{"formula": "interstitial H in amorphous InGaZnO4 (cooling rate of 270 × 10¹² K/s)", "case": "168-atom model no. 5, EF = E_CBM, chemical potential from ½H2", "xc": "r2SCAN", "remark": "a learned potential made the glass; not checked against measurements", "formation energy at the most stable site (charge +1) [eV]": -1.22, "formation energy at the most stable site (charge -1, counting only the hydride at -1) [eV]": 0.44}